DFT results

crystal  case  method  remark  result
Mo(HF)NF₃ on Mo/N-terminated β-Mo₂N(001)  -  RPBE//rev-vdW-DF2  the same calculation in rev-vdW-DF2 missed its lab check; some starts fell apart, so it may be short-lived  formation energy taking Mo(s), HF(g), NH₃(g) and H₂(g) as the reference states -3.12 eV
star-C4 adsorbed on Al-terminated RuAl(100)  star-C4: three bare carbon atoms around a fourth  rev-vdW-DF2  this method missed its lab check; some starts fell apart, so it may be short-lived  reaction energy of formation from gaseous CH₄ and gaseous H₂ 10.10 eV
CF3 adsorbed on Co(0001)  -  r2SCAN+rVV10//rev-vdW-DF2  the same calculation in rev-vdW-DF2 missed its lab check  formation energy (gas-phase references: HF, CH₄, H₂) 2.52 eV
adsorbed SiH₂F on Rh(111)  -  optB88-vdW//rev-vdW-DF2  the same calculation in rev-vdW-DF2 missed its lab check; some starts fell apart, so it may be short-lived  formation energy (gas-phase references: HF, SiH₄, H₂) -2.24 eV
SiClCH₃ adsorbate on the silicon-terminated (111) face of TiSi₂ in the C54 structure  -  optB88-vdW//rev-vdW-DF2  the same calculation in rev-vdW-DF2 missed its lab check  formation energy ΔE_f with respect to gaseous CH₄, SiH₄, HCl and H₂ -1.11 eV
near-interfacial oxygen vacancy in the Al₂O₃/Si(001) system  2.8 Å into the amorphous Al2O3 from interface 1, the upper (001) face of Si against Al2O3, at a site bonded to 3 Al, Fermi level at the VBM of Si, against O2 molecules  HSE  one site in one model; not checked against measurements  formation energy of the defect with charge q = 0 6.49 eV
atomic N surface species on the Si-terminated (10-12) face of NbSi₂  -  rev-vdW-DF2  this method missed its lab check; the surface itself rearranges  reaction energy of formation from gaseous NH₃ and gaseous H₂ -0.40 eV
adsorbed CCHCHCCHO on Ir(111)  -  rev-vdW-DF2  this method missed its lab check  formation energy (gas-phase references: CH₄, H₂O, H₂) 5.20 eV
interstitial H near the a-Al₂O₃/a-InGaZnO₄ interface  host a-InGaZnO₄, depth from interface 1: 0.5 Å, bonded neighbors: 1 O at q = +1, 1 Ga and 1 Zn at q = -1, Fermi level: VBM of a-InGaZnO₄, reservoir: H₂ molecules  HSE  one site in one model; not checked against measurements  formation energy of the defect with charge q = +1 -3.71 eV; formation energy of the defect with charge q = 0 2.40 eV; formation energy of the defect with charge q = -1 4.25 eV
Al(C2H5)Cl adsorbed on Al/Co-terminated CoAl(110)  -  optB88-vdW//rev-vdW-DF2  the same calculation in rev-vdW-DF2 missed its lab check  formation energy taking Al(s), CH₄(g), HCl(g) and H₂(g) as the reference states -1.65 eV
Ru(PF₃)₄ on Ru(0001) with 7.5 preadsorbed O atoms per nm²  1.59 nm² of surface per periodic cell  optB88-vdW//rev-vdW-DF2  the same calculation in rev-vdW-DF2 missed its lab check on clean surfaces; an adsorbed state may be short-lived  formation energy taking Ru(s), HF(g), PH₃(g) and H₂(g) as the reference states -8.92 eV; change in E_ads with respect to the pristine surface (positive = less strongly bound) 1.16 eV
substitutional N at the O site in amorphous In₂O₃  replacing O that was bonded to In at 2.06, 2.08, 2.19 and 2.24 Å, Fermi energy at the conduction band edge, with respect to ½N₂ and ½O₂  r²SCAN  a learned potential made the glass; not checked against measurements, and a related check on crystals missed; a single hole may be bound too weakly; one site in one model  formation energy at charge 0 5.04 eV